MgAg$_2$Cu [I4/mmm, tetragonal] by GGA-PBEsol → frequency of the lowest Γ-point optical mode (negative values denote imaginary frequencies) 92.68 cm⁻¹
PdAgSn2 [P-3m1] by GGA-PBEsol (remark: without LO-TO splitting) → ω$_{max}$(Γ) 193 cm⁻¹
double perovskite La$_2$CoPtO$_6$, (010) facet, film thickness 11.6 Å by HSE → calculated band gap 1.55 eV
RbLiO [Pnma, orthorhombic] by WC → calculated band gap 2.47 eV
RuRh$_8$ [I4/mmm, tetragonal] by GGA-PBEsol → formation energy per atom 0.00 eV per atom
ordered GeTe$_{0.5}$S$_{1.5}$ [C2, monoclinic] by GGA-PBEsol → volumetric mass density 3.893 g/cc, average nearest-neighbor distance 2.301 angstrom, unit-cell edge length a 10.73 angstrom, unit-cell edge length b 5.648 angstrom, lattice constant c 5.962 angstrom, conventional-cell β 119.4 deg
NbRhPt3 [Cmcm], (001) surface, 5.8 Å film by PET-OMat-S (machine-learned potential) → surface energy per unit area 2.35 J m-2
Pt$_6$ZnSb [Fm$\bar{3}$m, cubic], neutral Pt vacancy, 32-atom host supercell by GGA-PBEsol → density of electronic states g(E) within roughly 0.4 eV on either side of the Fermi level 0.534 states/eV per atom
Sr$_4$PdZn$_3$ [Pmm2, orthorhombic], neutral Zn vacancy (site 1 of 3), 32-atom cell, μ$_i$ = μ$_i$(pure element) by GGA-PBEsol → formation energy 0.72 eV
Mg$_3$Zn$_4$Se$_7$ [R3m, rhombohedral], Bi-for-Se substitution (site 7 of 7), 1 out of 21 by r2SCAN+D4 → total spin moment per cell 1 μB, largest on-site spin moment 0.330 μB
NiCu$_4$ [I4/m, tetragonal], (110) facet, film thickness 7.9 Å by HSE (remark: doubtful: it includes the strain energy of another functional's geometry) → surface energy per unit area 1.63 J m-2
InSiTe$_3$ [P$\bar{3}$1m, trigonal], 2D form, 1L by vdW-DF2 → energy of cleavage 0.23 J m-2